Computed values

C<sub>2</sub>HfNb (P4/mmm) by r2SCAN => shear modulus of elasticity 209 GPa, Young's modulus 502 GPa
CuScI4 (C2/m), (001) surface by r2SCAN+D4 => E<sub>surf</sub> 0.10 J m-2
(11-1)-oriented GeO<sub>6</sub>Si<sub>2</sub> surface (C2/c), against: GaAs by r2SCAN+rVV10 => ionisation potential from a semi-local functional 8.63 eV, electron affinity (semilocal DFT) 3.37 eV
trihafnium tetranitride (C2/c) by r2SCAN => net magnetic moment μ 0.00 μB/atom
CuRhTe<sub>4</sub> (P2/m) by r2SCAN+D4 => net magnetic moment μ 0.00 μB/atom
Sn<sub>2</sub>Zr (Fddd) by r2SCAN => volume per atom 22.8 Å³ per atom
(0001)-oriented Ba<sub>5</sub>I<sub>2</sub>O<sub>9</sub>Ru<sub>2</sub> surface (P6<sub>3</sub>/mmc) by r2SCAN+rVV10 => E<sub>surf</sub> 0.15 J m-2
ilmenite-type zinc tin trioxide by HSE06 => HSE06 Fermi surface complexity factor for electrons 1, smallest principal electron effective mass (HSE06) 0.24 m_e, largest principal electron effective mass (HSE06) 0.26 m_e, assured electron Fermi-surface complexity factor N<sub>v</sub>*K* at the HSE06 level 1, assured electron density-of-states effective mass (HSE06) 0.24 m_e, minimum direct CB1–CB2 splitting near the CBM (HSE06, up to 5 eV) 4.15 eV
Ag<sub>4</sub>AsHg<sub>4</sub>O<sub>16</sub>V<sub>3</sub> (Pm) by HSE06 => theoretical band gap E<sub>g</sub> 2.67 eV
Li3NbO4 (Pmn21) by DD-r2SCANH with spin-orbit coupling => theoretical band gap E<sub>g</sub> 8.76 eV
L10 CoNi (P4/mmm) by r2SCAN => theoretical band gap E<sub>g</sub> 0.00 eV
Ba<sub>2</sub>H<sub>6</sub>Mg (P-3m1) by HSE06 => theoretical direct gap E<sub>g</sub>^dir 3.61 eV, theoretical fundamental gap including spin–orbit effects 3.61 eV
Na2Ca4(O2)5 (P21/c) by HSE06 => theoretical band gap E<sub>g</sub> 4.64 eV
Co<sub>4</sub>ScSi<sub>2</sub> (P4<sub>2</sub>/mnm), H interstitial by r2SCAN => H binding energy (one added atom) -0.09 eV, ΔV<sub>rel</sub>(H_i) 0.9 Å3, ΔM<sub>tot</sub> of the cell on adding one H atom -1.02 μ_B, decrease in total magnetic moment on adding one H atom 1.02 μ_B
(10-12)-oriented C<sub>2</sub>SnTi<sub>3</sub> MAX phase surface by r2SCAN => work function Φ 3.45 eV
CsS<sub>2</sub>Sc (I-42d) by r2SCAN => formation enthalpy -1.87 eV atom⁻¹
ThPt12 (R-3m) by r2SCAN => formation enthalpy -0.39 eV atom⁻¹
Ti2Sb3S4 (P-1), (001) surface by r2SCAN+D4 => E<sub>surf</sub> 0.15 J m-2
Sb<sub>2</sub>ZnZr (Pmmn) by r2SCAN => net magnetic moment μ 0.00 μB/atom
BaSrHfGeO6 (F-43m) by r2SCAN => formation enthalpy -3.05 eV atom⁻¹
BaLu<sub>2</sub>Se<sub>4</sub> (Pnma) by r2SCAN => crystallographic density D<sub>x</sub> 6.81 g/cm³, energy above the lowest-energy combination of other phases -58 meV atom⁻¹, E<sub>coh</sub> 5.20 eV atom⁻¹ [measured: density 6.97 g/cm³ (CaFe2O4 type, X-ray)]
ordered Ti<sub>3</sub>Sn<sub>2</sub>W<sub>1.5</sub>Mo<sub>0.5</sub>O<sub>16</sub> (P1) by r2SCAN+rVV10 => shear modulus of elasticity 79 GPa, Young's modulus 202 GPa
Ni2TiRe2TeO14 (P-31c) by r2SCAN+U+rVV10 => volume per atom 12.9 Å³ per atom
pyrite-type CdS2 (Pa-3) by G0W0 with spin-orbit coupling => theoretical band gap E<sub>g</sub> 2.42 eV
AlBi₇GeO₂₈Si₇ (P1, triclinic) by B3LYP => theoretical band gap E<sub>g</sub> 4.50 eV
BrCs<sub>2</sub> (P4<sub>2</sub>/mnm) by r2SCAN => highest magnetic moment on any atom 0.03 μ_B, magnetic polarization J 0.04 T, abs(P(E<sub>F</sub>)) 35 %
BaSc4Zr2GeC4 (P21/m) by r2SCAN => volume per atom 20.6 Å³ per atom
C<sub>2</sub>TaU (P6<sub>3</sub>/mmc), neutral vacant C site, at the C-rich extreme by r2SCAN => E<sub>form</sub> 2.01 eV
Si12AsN15 (P3) by HSE06 => theoretical band gap E<sub>g</sub> 4.91 eV
barium zirconium oxide (Imma) by r2SCAN => crystallographic density D<sub>x</sub> 6.18 g/cm³, energy above the lowest-energy combination of other phases -52 meV atom⁻¹, E<sub>coh</sub> 6.85 eV atom⁻¹ [measured: BaZrO3 (cubic, Pm-3m): density 6.26 g/cm³ (theoretical (X-ray) density)]
B<sub>3</sub>NbSnTi (P-6m2) by r2SCAN => average surface energy of the equilibrium crystal shape 0.59 J m-2, fractional area of the dominant set of symmetry-equivalent faces on the Wulff polyhedron 81 %, flatness of the Wulff construction 7.62, particle elongation (Gibbs–Wulff construction) 1, sphericity of the Wulff shape 0.51, E<sub>f</sub> of a 5 nm nanoparticle -0.621 eV atom⁻¹
TlGd4Al3Ta2O16 (P21/c) by HSE06 => theoretical direct gap E<sub>g</sub>^dir 4.83 eV